{"compound": "H loss from cyclo[CH(O)CHCHCHCH]* to the surface, giving cyclo[CCHCH(O)CHCH]* + H*, on Mo(321)", "method": "harmonic transition-state theory on rev-vdW-DF2", "remark": "this method missed its lab check on barriers", "log10 of the rate constant of the forward reaction in s⁻¹ at 200 °C": 6.0, "log10 of the rate constant of the forward reaction in s⁻¹ at 300 °C": 7.3, "log10 of the rate constant of the forward reaction in s⁻¹ at 400 °C": 8.2, "common logarithm of the rate constant of the back reaction in s⁻¹ per site, at 300 °C and unit coverages": 4.6}
{"compound": "NiAl (nickel monoaluminide)", "space_group": "#221", "system": "step running along the [001] direction on the (110) facet, unreconstructed single-layer step, vicinal (430) surface, terrace width 14.2 Å, most stable edge termination in PBEsol at mid-range chemical potentials, lowest-coordinated atom 8-fold Al, excess of 0.5 Al atoms per period relative to bulk plus terraces", "method": "DFT (PBEsol)", "remark": "such dipoles came out smaller than the few measured ones", "step-edge dipole p_step per unit cell along the step (positive if the work function drops) [D]": 0.266}
{"compound": "a-Ta₂O₅ (4.7 OH/nm²)", "system": "reaction O-H* + MoO2Cl2 → O-MoO2Cl* + HCl at a full inhibitor layer of butanethiol (bound by BuSH + OH* → C4H9S* + H2O; 3.1 per nm²), A = 1.27 nm² per cell", "method": "r²SCAN+rVV10", "remark": "not checked against measurements; one patch of a glass that a learned potential made; the slab has a lower form", "apparent barrier (transition state vs. separated reactants) [eV]": -0.02, "activation barrier from the adsorbed state [eV]": 0.97, "shift of the transition-state energy by the inhibitor, inhibited less uninhibited surface, each at its best site [eV]": 1.23, "reaction energy to the adsorbed products, relative to the separated reactants [eV]": -0.42, "overall reaction energy, separated reactants to separated products [eV]": -0.05}
{"compound": "methylated amorphous SiO2 (a model of SiOCH), with 2.8 Si-CH3 and 1.4 OH per nm²", "system": "bis(diethylamino)silane adsorbed on a full inhibitor layer of (dimethylamino)trimethylsilane (bound by SiMe3(NMe2) + H* → SiC3H9* + C2H7N; 0.7 per nm²), 1.45 nm² cell, gas at 10 Pa", "method": "transition-state theory on HSE06-D3(BJ)//r²SCAN+rVV10", "remark": "not checked against measurements; one patch of a glass that a learned potential made; the slab may have a lower form; with estimated vibrations", "log10(equilibrium coverage) of the molecularly adsorbed species at 250 °C, as a fraction of sites and with reactions neglected": -7.3}
{"compound": "F⁺ fragment ion production via e⁻ + CH₂F → CH₂ + F⁺ + 2e⁻ in the gas phase", "method": "CCSD(T)//ωB97X-D3(BJ)", "remark": "not checked against measurements", "thermochemical threshold at 0 K [eV]": 22.41}
{"compound": "brookite TiO2 with 2 Sc for Ti and 1 O vacancy in 8 formula units", "system": "lowest arrangement found, stress-free", "method": "DFT (PBEsol)", "remark": "the same calculation in r2SCAN+rVV10 missed its lab check; these methods wrongly put other TiO2 phases below rutile; the brookite cell's phonons weren't tested", "energy relative to rutile [meV per formula unit]": -31.3}
{"compound": "bixbyite indium oxide", "system": "zinc atom occupying an indium lattice site complexed with a vacant indium site, charge -1, spin 1/2, on the In site with 6 O at a mean 2.18 Å and the In site with 6 O at a mean 2.19 Å, about C1 symmetry, nucleus: O with 1 Zn at 2.13 Å and 3 In at 2.17 to 2.20 Å, 2.88 Å from the atom with the most spin", "method": "HSE06 hybrid DFT", "isotropic ¹⁷O hyperfine constant A_iso [MHz]": -4.02, "anisotropic ¹⁷O hyperfine coupling constant b (A∥ = a + 2b) [MHz]": -2.54, "spin density integrated over the atom's Voronoi cell [electrons]": 0.013, "atomic s spin population ρ_s (PAW sphere) [electrons]": 0.001, "net p-electron spin within the atom's projector augmented-wave sphere [electrons]": 0.012}
{"compound": "Pt₂Al₃", "space_group": "#164", "system": "Al randomly substituted for Pt, c = 6.0/100 per lattice site, or 15% relative to Pt sites only", "method": "r²SCAN on PBEsol geometries", "Fermi-level DOS per atom [states/(eV atom)]": 0.18}
{"compound": "bare Ru(0001)", "system": "C atom (in C12H10Mo; bonded to 2 C and Mo, and to 2 Ru of the surface; one of 2 alike) of reacted Mo(C6H6)2 (split into C12H10Mo (on Ru) and 2 × H (on Ru)), coverage 0.99 per nm²", "method": "PBEsol ΔSCF on r²SCAN+rVV10 geometries", "remark": "not checked against measurements; other products may be lower", "core-level C 1s binding-energy shift (relative to C bonded to H, 2 C and Mo in gaseous Mo(C6H6)2, after adding the adsorbate-free surface's work function) [eV]": -0.61}
{"compound": "SiO₂ on (001) silicon", "system": "Si atom (bonded to 1 O at 1.64 Å and 3 Si at 2.34 to 2.43 Å; bonded to the added O; 0.7 Å into the Si from the interface) at a Si dangling bond (backed by three Si, a model of the Pb1 centre) with added OH (charge 0; 0.5 Å into the amorphous SiO2 from the interface) in a stack", "method": "PBEsol ΔSCF on HSE06 geometries", "remark": "atoms' shifts narrowly missed their lab check; one small model of the interface; the frozen core made Si's shifts 12% too large in test molecules", "ΔE_B(Si 2p) relative to the same atom in the defect-free system [eV]": 0.58, "initial-state part of the defect-induced Si 2p BE shift (same atom, with vs. without the defect) [eV]": 0.48, "final-state component of the Si 2p CLS vs. the same atom in the defect-free cell [eV]": 0.10}
{"compound": "wurtzite ZnO", "space_group": "P63mc", "system": "F on O's site, charge +1, atom: O with 4 Zn at 1.93 to 1.99 Å, 3.2 Å from the defect", "method": "HSE06 ΔSCF on r²SCAN geometries", "remark": "such values missed their lab check", "O 1s XPS chemical shift relative to the defect-free host [eV]": 0.56}
{"compound": "a-HfO₂/a-In₂O₃ stack", "system": "O atom (bonded to 2 In at 2.09 to 2.10 Å and 1 Hf at 2.16 Å; 4.0 Å from the defect's centre; 1.4 Å into the amorphous In2O3 from the interface) at an O vacancy with added 2 F (charge 0; 0.8 Å into the amorphous In2O3 from the interface) in a stack", "method": "PBEsol ΔSCF on HSE06 geometries", "remark": "atoms' shifts narrowly missed their lab check; one small model of the interface", "ΔE_B(O 1s) relative to the same atom in the defect-free system [eV]": -0.44, "initial-state part of the defect-induced O 1s BE shift (same atom, with vs. without the defect) [eV]": -0.59, "final-state component of the O 1s CLS vs. the same atom in the defect-free cell [eV]": 0.15}
{"compound": "gaseous AlMe(OSiH3)⁺", "system": "singlet, cation of: methyl(siloxo)aluminium", "method": "ωB97X-D3(BJ)", "Al partial atomic charge (Hirshfeld) [e]": 1.03, "Hirshfeld charge of the methyl ligand [e]": 0.06, "Hirshfeld charge on the siloxo ligand [e]": -0.10}
{"compound": "W", "space_group": "Pm-3n", "system": "O trapped at a vacancy, the lowest of the inequivalent W sites, O next to 4 W, including the vacancy's formation, O taken from O2 gas", "method": "r²SCAN+rVV10 on rescaled r²SCAN geometries", "remark": "not checked against measurements", "heat of solution without zero-point correction [eV]": 1.68, "E_sol incl. r2SCAN ZPE [eV]": 1.70}
{"compound": "an isolated pair of neutral Ti and Zr atoms", "system": "lowest electronic state found, spin-unrestricted", "method": "scalar-relativistic r²SCAN", "⟨S²⟩(R = 0.6 Å)": 0.00, "⟨S²⟩(R = 0.7 Å)": 0.00, "⟨S²⟩(R = 0.8 Å)": 0.00, "⟨S²⟩(R = 0.9 Å)": 0.00, "⟨S²⟩(R = 1 Å)": 2.00, "⟨S²⟩(R = 1.1 Å)": 2.00}
{"compound": "gas-phase reaction SiMe(NMe2)3 + HF → SiF(NMe2)3 + CH4", "method": "ωB97M(2)//PBE0-D3(BJ)", "enthalpy change of the reaction at 298 K [kJ/mol]": -165.2}
{"compound": "alpha-alumina", "system": "diffusion of aluminum-site gallium via aluminum vacancies, path: the lowest for long-range travel, charge -3", "method": "HSE06 hybrid DFT", "remark": "not checked against measurements", "migration barrier [eV]": 2.34}
{"compound": "wurtzite GaN", "space_group": "P63mc", "system": "Al on Ga's site next to interstitial N, charge +1, spin 1, about Cs symmetry", "method": "DD-PBE0 on HSE06 geometries", "remark": "such values missed their lab check; not corrected for spin contamination; values under 150 MHz may be the supercell's", "ZFS parameter D (spin-spin only) [MHz]": 17425, "spin-spin ZFS parameter abs(E_SS) [MHz]": 25}
{"compound": "isolated neutral O–Cl diatomic system", "system": "lowest potential curve found, separated-atom asymptote set to zero", "method": "scalar-relativistic ωB97M-V", "remark": "not checked against measurements", "interaction energy ΔE_int at 0.35 Å [eV]": 908.2, "interaction energy ΔE_int at 0.4 Å [eV]": 651.8, "interaction energy ΔE_int at 0.45 Å [eV]": 485.3, "interaction energy ΔE_int at 0.5 Å [eV]": 372.5, "interaction energy ΔE_int at 0.6 Å [eV]": 225.0, "interaction energy ΔE_int at 0.7 Å [eV]": 126.6}
{"compound": "rock-salt ZnO doped with 8.33 at.% Cd (cation basis)", "system": "zero external stress, random alloy modelled by one Zn₄₄Cd₄O₄₈ SQS", "method": "DFT (PBEsol)", "remark": "the same calculation in r2SCAN+rVV10 missed its lab check", "ΔE vs. wurtzite (B4) [meV per formula unit]": 213.6}
{"compound": "underdense amorphous InGaZnO₄ of density 5.53 g/cm³", "system": "Zn atom (neighbours O at 1.96, 1.96, 1.96, 2.06 and 2.50 Å; nearest metal Ga at 2.95 Å), pristine, quenched model 8", "method": "r²SCAN ΔSCF", "remark": "not checked against measurements; a learned potential made the glass", "Zn 2p binding energy relative to the average for zinc in the defect-free film [eV]": -0.33}
{"compound": "4-cation-layer unsupported (010) slab of polar Pmn2_1 HfO₂", "system": "indices in the a, b, c = 3.4, 5.1, 3.8 Å setting, adsorbate-free", "method": "r²SCAN+rVV10", "remark": "not checked against measurements", "surface excess stress parallel to the cell edge of length 5.09 Å (positive values indicate tension) [N/m]": 2.14, "surface stress component perpendicular to the 5.09 Å axis (positive in tension) [N/m]": 2.68, "unsigned shear surface stress along the cell's 5.09 Å side [N/m]": 2.54}
{"compound": "CsCl-type RhAl(110) with a thin melt-quenched Al₂O₃ cap", "system": "50×10¹⁸ atoms/m² layer, arithmetic mean of 2 samples, lateral supercell area 100 Å²", "method": "PBEsol + Boltzmann transport", "remark": "the same calculation in r2SCAN missed its lab check on pure metals; a learned potential made the layer; a wider cell would probably scatter more", "non-specularity 1 − p of electron scattering (0 if specular)": 0.371, "current-direction-averaged slope of film resistivity versus inverse thickness per surface, thick-film limit [μΩ cm nm]": 10.27, "Δρ·d per surface, thick-film limit, I ∥ [001] [μΩ cm nm]": 12.39, "Δρ·d per surface, thick-film limit, I ∥ [1-10] [μΩ cm nm]": 8.12}
{"compound": "isolated neutral Te–Xe diatomic system", "system": "lowest potential curve found, separated-atom asymptote set to zero", "method": "scalar-relativistic r²SCAN", "remark": "not checked against measurements", "interaction energy ΔE_int at 3.75 Å [eV]": -0.005}
{"compound": "Zr₅Ge₃", "space_group": "#193", "system": "r2SCAN-relaxed structure", "method": "LAK + Boltzmann transport with a constant mean free path", "remark": "not checked against measurements", "relative resistivity change in a transverse magnetic field (orbital effect, averaged over three axes, B times mean free path of 100 T nm) [%]": 1.7, "relative resistivity change in a transverse magnetic field (orbital effect, averaged over three axes, B times mean free path of 1000 T nm) [%]": 40, "longitudinal orbital magnetoresistance Δρ/ρ at Bℓ = 100 T nm, averaged over three axes [%]": 0.59, "longitudinal orbital magnetoresistance Δρ/ρ at Bℓ = 1000 T nm, averaged over three axes [%]": 12}
{"compound": "pristine RuAl(110)", "system": "C atom (bonded to 2 H and C, and to Ru of the surface) of intact adsorbed GaEt3, adsorbate coverage of 1.00 per nm²", "method": "PBEsol ΔSCF on r²SCAN+rVV10 geometries", "remark": "not checked against measurements; partly dissociated, with a bond stretched by over 18%; at best metastable, as a reacted form is lower", "core-level C 1s binding-energy shift (relative to C bonded to 2 H, C and Ga in gaseous GaEt3, after adding the adsorbate-free surface's work function) [eV]": -0.85}
{"compound": "Cu(111) with one in four surface atoms substituted by Pb", "method": "DFT (PBEsol)", "remark": "the added element's arrangement is assumed", "electron work function [eV]": 4.09}
{"compound": "the reaction Ta(NH2)F2* → Ta(NH2)F* + F* on N-terminated ε-TaN(10-11)", "method": "harmonic transition-state theory on RPBE//rev-vdW-DF2", "log10 of the rate constant of the forward reaction in s⁻¹ at 200 °C": 8.7, "log10 of the rate constant of the forward reaction in s⁻¹ at 300 °C": 9.5, "log10 of the rate constant of the forward reaction in s⁻¹ at 400 °C": 10.0, "common logarithm of the rate constant of the back reaction in s⁻¹ per site, at 300 °C and unit coverages": 4.6}
{"compound": "In-Ga-O in the amorphous phase (In:Ga at. ratio 3:1)", "system": "In atom (bonded to 5 O and 1 H; to 5 O without the defect; 2.00 Å from the defect) at interstitial H (charge -1; as H on metal; nearest metals In at 1.8 Å, In at 2.0 Å, Ga at 2.8 Å, In at 3.0 Å and Ga at 3.7 Å)", "method": "r2SCAN meta-GGA", "remark": "such values missed their lab check, which had only other elements; a learned potential made the glass; usually not the lowest form at this charge", "¹¹⁵In C_Q [MHz]": 277, "η_Q": 0.69}
{"compound": "production of GeH₃⁻ plus ZnCl by dissociative attachment of a free electron to vapor-phase Zn(GeH₃)Cl", "method": "r²SCAN-D4//ωB97X-D3(BJ)", "remark": "not checked against measurements", "thermochemical threshold at 0 K [eV]": 1.30}
{"compound": "adsorbed CH₃CH(CH)OH on Co(0001)", "method": "r²SCAN+rVV10//rev-vdW-DF2", "remark": "the same calculation in rev-vdW-DF2 missed its lab check", "formation energy E_f with respect to gaseous CH₄, H₂O and H₂ [eV]": 2.74}
{"compound": "F⁺ fragment ion production via e⁻ + TiF₂(OH) → TiF(OH) + F⁺ + 2e⁻ in the gas phase", "method": "B2GP-PLYP-D3(BJ)//ωB97X-D3(BJ)", "remark": "not checked against measurements", "thermochemical threshold at 0 K [eV]": 23.69}